Computed values

Calculations on trigonal InSiTe$_{3}$ [P$\bar{3}$1m, #162] (shear strain of +1.5% between the [11$\bar{2}$0] and [1$\bar{1}$00] directions) with HSE03 yield a strong-absorption onset (α = 10 μm⁻¹) of 1.719 eV, an optical reflectivity at a wavelength of 589 nm of 35.90 %, an index of refraction at 589 nm of 3.772, an extinction coefficient k at 589 nm of 0.874, an index of refraction at 193 nm of 1.564 and an extinction coefficient k at 193 nm of 2.657.
With DFT (r2SCAN), we obtain for orthorhombic Ag$_{2}$BiScSe$_{4}$ [Amm2, #38] a strong-absorption onset (α = 10 μm⁻¹) of 1.984 eV, an optical reflectivity at a wavelength of 589 nm of 34.59 %, an index of refraction at 589 nm of 3.725, an extinction coefficient k at 589 nm of 0.672, an index of refraction at 193 nm of 1.512 and an extinction coefficient k at 193 nm of 1.588.